Calculated properties

substitutional Br on the Rh site 3.3 Å below the Si-terminated (011) surface of MnP-type RhSi, c > a > b cell setting
functional: rev-vdW-DF2
remark: a whole plane shifted sideways, so it may depend on the slab's size; metastable, as a structure with a displaced host atom lies lower
vertical position of Br above the clean surface's outermost atoms: -3.32 angstrom
off-site displacement of Br: 0.59 angstrom
closest bromine–silicon contact distance: 2.43 angstrom
closest bromine–rhodium contact distance: 2.53 angstrom
Bader net atomic charge Q(Br): -0.54 e
largest shift in a host atom's position: 0.64 angstrom

Br in place of one Nb atom 3.3 Å below the Si-terminated NbSi2(10-12) surface, Br relaxes off the site
functional: rev-vdW-DF2
remark: a host atom moved far off its site; metastable, as a structure with a displaced host atom lies over 1 eV lower
vertical position of Br above the clean surface's outermost atoms: -2.50 angstrom
off-site displacement of Br: 1.06 angstrom
closest bromine–silicon contact distance: 2.59 angstrom
closest bromine–niobium contact distance: 2.74 angstrom
Bader net atomic charge Q(Br): -0.57 e
largest shift in a host atom's position: 1.44 angstrom

substitutional Br on one Al site 2.8 Å below the Al-terminated RuAl(100) surface
functional: rev-vdW-DF2
vertical position of Br above the clean surface's outermost atoms: -2.95 angstrom
off-site displacement of Br: 0.13 angstrom
closest bromine–ruthenium contact distance: 2.49 angstrom
closest bromine–aluminum contact distance: 2.93 angstrom
Bader net atomic charge Q(Br): -0.20 e
largest shift in a host atom's position: 0.09 angstrom

single Br dopant replacing a host atom 0.7 Å under the Ru(10-10) surface, off-site relaxation of Br
functional: rev-vdW-DF2
vertical position of Br above the clean surface's outermost atoms: 1.08 angstrom
off-site displacement of Br: 1.77 angstrom
closest bromine–ruthenium contact distance: 2.74 angstrom
Bader net atomic charge Q(Br): -0.36 e
largest shift in a host atom's position: 0.07 angstrom